Computed values

## W [Im-3m], ordered alloy with Y on 1 of 16 W sites, neutral W15Y cell of symmetry Pm-3m, in tension along [100], other stresses relaxed
DFT (PBEsol) results
remark: not checked against measurements; earlier instabilities weren't tested
ideal tensile strength σ$_{ideal}$ at the first Cauchy stress maximum: 26.5 GPa
engineering strain corresponding to the ideal tensile strength: 15 %
solute-induced relative change in the host's ideal strength in tension: -11.3 %

## InP [F$\bar{4}$3m, #216], periodically ordered alloy containing 1 Cd_In per 8 In lattice sites, neutral In7CdP8 cell of symmetry F-43m, in tension along [111], other stresses relaxed
r2SCAN meta-GGA results
remark: not checked against measurements; earlier instabilities weren't tested
ideal tensile strength σ$_{ideal}$ at the first Cauchy stress maximum: 12.6 GPa
engineering strain corresponding to the ideal tensile strength: 17.5 %
solute-induced relative change in the host's ideal strength in tension: 0.2 %

## Σ51 (117)[1-10] symmetric tilt grain boundary in fcc Cu, pulled along its normal at 0 K with the lateral lattice held, 48-site bicrystal 2.5 Å across at its narrowest with boundaries 12 Å apart, 450 eV cutoff
r2SCAN meta-GGA results
remark: not checked against measurements; usually a few % past an instability
highest normal stress reached in ideal tensile deformation: 17.5 GPa

## Ru [P6$_3$/mmc, #194], periodically ordered alloy containing 1 Pd_Ru per 16 Ru lattice sites, neutral Ru15Pd cell of symmetry P-6m2, in tension along [0001], other stresses relaxed
DFT (PBEsol) results
remark: not checked against measurements; earlier instabilities weren't tested; the pure host has one before its peak
ideal tensile strength σ$_{ideal}$ at the first Cauchy stress maximum: 38.8 GPa
engineering strain corresponding to the ideal tensile strength: 11.2 %
solute-induced relative change in the host's ideal strength in tension: -18.6 %

## Mo [Im$\bar{3}$m, #229], periodically ordered alloy containing 1 P_Mo per 16 Mo lattice sites, neutral Mo15P cell of symmetry Pm-3m, in tension along [100], other stresses relaxed
r2SCAN meta-GGA results
remark: not checked against measurements; earlier instabilities weren't tested
ideal tensile strength σ$_{ideal}$ at the first Cauchy stress maximum: 24.9 GPa
engineering strain corresponding to the ideal tensile strength: 12.5 %
solute-induced relative change in the host's ideal strength in tension: -20.9 %

## orthorhombic TiSi$_2$ [Cmcm, #63], C49 structure, axes a < c < b, in tension along [100], other stresses relaxed
r2SCAN meta-GGA results
remark: this method missed its lab check; in r2SCAN an instability sets in before the peak
ideal tensile strength σ$_{ideal}$ at the first Cauchy stress maximum: 24.3 GPa
ideal strength to Young's modulus ratio: 0.098

## orthorhombic NiAl$_3$ [Pnma, #62], cementite-type structure, axes c < a < b, in tension along [010], other stresses relaxed
r2SCAN meta-GGA results
remark: this method missed its lab check; in r2SCAN an instability sets in before the peak
ideal tensile strength σ$_{ideal}$ at the first Cauchy stress maximum: 14.1 GPa
ideal strength to Young's modulus ratio: 0.084